When ScZrCoNi2ZnSb3 in P3m1 is calculated with r2SCAN+rVV10, the average formation energy E$_f$ for a vacancy set is 1.83 eV.
We ran DFT (r2SCAN) on Ta$_4$Nb$_4$NiBeSi$_2$ in #75 and found that its average formation energy E$_f$ for a vacancy set is 3.24 eV.
When ordered Sc$_2$In$_{0.5}$Ga$_{0.5}$ in #187 is calculated with DFT (r2SCAN), the average formation energy E$_f$ for a vacancy set is 1.30 eV.
When ScNb2Tc2 in R-3m is calculated with DFT (r2SCAN), the average formation energy E$_f$ for a vacancy set is 3.07 eV.
When Al5Ge in Cmmm is calculated with DFT (r2SCAN), the average formation energy E$_f$ for a vacancy set is 0.25 eV.
When TiMoAl$_2$Si$_2$ in #22 is calculated with DFT (r2SCAN), the average formation energy E$_f$ for a vacancy set is 2.69 eV.
We ran DFT (r2SCAN) on BaMg$_4$Ga in #51 and found that its average formation energy E$_f$ for a vacancy set is 1.04 eV.
We ran DFT (r2SCAN) on Ni$_5$Al$_6$ in #71 and found that its average formation energy E$_f$ for a vacancy set is 1.13 eV.
We ran DFT (r2SCAN) on Ni$_2$ZrSi in #194 and found that its average formation energy E$_f$ for a vacancy set is 1.92 eV.
We ran DFT (r2SCAN) on Y$_3$Zn$_4$Si$_4$ in #71 and found that its average formation energy E$_f$ for a vacancy set is 0.91 eV.
We ran DFT (r2SCAN) on PaGe in Fm-3m and found that its average formation energy E$_f$ for a vacancy set is 3.25 eV.
When Ti$_2$CoSi$_2$ in #12 is calculated with DFT (r2SCAN), the average formation energy E$_f$ for a vacancy set is 2.02 eV.
We ran DFT (r2SCAN) on Sc4Zr2Cu8Be12Zn3 in C2/m and found that its average formation energy E$_f$ for a vacancy set is 1.54 eV.
When Zr3Fe2Ge2Si in Cmcm is calculated with DFT (r2SCAN), the average formation energy E$_f$ for a vacancy set is 1.83 eV.
We ran DFT (r2SCAN) on NbMoNi$_3$Si in #186 and found that its average formation energy E$_f$ for a vacancy set is 2.24 eV.
When KBa3Zn3Al2Si18 in P23 is calculated with DFT (r2SCAN), the average formation energy E$_f$ for a vacancy set is 1.97 eV.